Task: estimate the vdW-DF2 result for Mg2YPd4Al [R-3m, No. 166] (remark: doubtful: it includes the strain energy of another functional's geometry).
Answer: ΔH_f -0.79 eV atom⁻¹

Task: estimate the PET-OMat-S (machine-learned potential) result for YLu3As2SbBi [Pm].
Answer: ΔH_f -1.16 eV atom⁻¹

Q: What does HSE06 give for PbCl2F [I4/mmm, No. 139]?
A: The ΔH_f is -1.25 eV atom⁻¹.

Q: What does MACE-MPA-0 (machine-learned potential) give for YSc2S3 [P-3m1]?
A: The ΔH_f is -1.91 eV atom⁻¹.

Q: What does HSE06 give for CsKAl2Te4 [C2, No. 5]?
A: The ΔH_f is -0.94 eV atom⁻¹.

Q: What does BEEF-vdW give for SrMnTeO6 [P312, No. 149] (remark: doubtful: it includes the strain energy of another functional's geometry)?
A: The ΔH_f is -1.88 eV atom⁻¹.

Task: estimate the LDA result for Sr2SnO4 (strontium orthostannate) [P42/ncm, No. 138] (remark: doubtful: it includes the strain energy of another functional's geometry).
Answer: ΔH_f -2.81 eV atom⁻¹

Task: estimate the PET-MAD-S 1.6 (machine-learned potential) result for Hf2TiMoSi2 [P21/m, No. 11].
Answer: ΔH_f -0.76 eV atom⁻¹

Q: What does BEEF-vdW give for Ru3Co2Rh3 [Pmm2] (remark: doubtful: it includes the strain energy of another functional's geometry)?
A: The ΔH_f is 0.08 eV atom⁻¹.

Q: What does PBEsol give for NaLi2Ca6N3Te3 [C2/m, No. 12] (remark: doubtful: it relaxed to a cell whose proportions differ from the given one's by over 8%)?
A: The ΔH_f is -1.11 eV atom⁻¹.

Q: What does optPBE-vdW give for tetragonal silver thiogallate (remark: doubtful: it includes the strain energy of another functional's geometry)?
A: The ΔH_f is -0.60 eV atom⁻¹.
In the lab, it shows a formation enthalpy of -302.8 kJ/mol (298 K, EMF).

Task: estimate the PBEsol result for Sc4Ni6Sn3Ge [Pm, No. 6].
Answer: ΔH_f -0.66 eV atom⁻¹

Task: estimate the HSE06 result for TaNi5 [Cmmm, No. 65] (remark: doubtful: it includes the strain energy of another functional's geometry).
Answer: ΔH_f -0.12 eV atom⁻¹

Q: What does HSE06 give for Mo2IrNiGe2 [P-4m2, No. 115] (remark: doubtful: it includes the strain energy of another functional's geometry)?
A: The ΔH_f is -0.06 eV atom⁻¹.

Q: What does PBEsol give for ordered Na0.875Li0.125O [C2/m, No. 12]?
A: The ΔH_f is -1.11 eV atom⁻¹.

Q: What does PET-OMat-S (machine-learned potential) give for TiV3 [Cmcm, No. 63]?
A: The ΔH_f is 0.06 eV atom⁻¹.

Task: estimate the r²SCAN+rVV10 result for NiAu2Zn [P4mm].
Answer: ΔH_f -0.09 eV atom⁻¹

Task: estimate the PBEsol result for BaVRuO6 [P312, No. 149] (remark: not the ground state).
Answer: ΔH_f -2.02 eV atom⁻¹

Q: What does PET-MAD-S 1.6 (machine-learned potential) give for In3GaSb2As2 [Amm2, No. 38]?
A: The ΔH_f is -0.21 eV atom⁻¹.

Task: estimate the PBEsol result for TlAsP2Se6 [P21, No. 4].
Answer: ΔH_f -0.13 eV atom⁻¹

Task: estimate the HSE06 result for WTiO4 [I41md, No. 109] (remark: doubtful: it includes the strain energy of another functional's geometry).
Answer: ΔH_f -2.39 eV atom⁻¹

Q: What does r²SCAN+rVV10 give for Ni2B (dinickel boride) [Fm-3m, No. 225]?
A: The ΔH_f is -0.25 eV atom⁻¹.
Experimentally, Ni2B (tetragonal, I4/mcm) has a formation enthalpy of -63.8 kJ/mol (298 K).

Task: estimate the PBEsol result for WNi12Zn3 [P4/mmm, No. 123].
Answer: ΔH_f -0.15 eV atom⁻¹

Task: estimate the HSE06 result for Mg5In6Ga [Immm] (remark: doubtful: it includes the strain energy of another functional's geometry).
Answer: ΔH_f -0.09 eV atom⁻¹